At the HSE06 level, a copper-for-gallium substitution (Cu_Ga) in GaN (-1 charge state with 1 unpaired e⁻) shows a distance from Cu to N (the nearest N) of 1.95 Å, a stretching force constant between Cu and N (the nearest N) of 7.3 eV/Å², a distance from Cu to N (the 2nd to 4th nearest N) of 2.04 Å and a stretching force constant between Cu and N (the 2nd to 4th nearest N) of 3.2 eV/Å².
At the r²SCAN level, interstitial Cu in BN [F-43m] (charge -1) shows a distance from Cu to N (the 4th nearest N) of 1.96 Å and a stretching force constant between Cu and N (the 4th nearest N) of 6.7 eV/Å².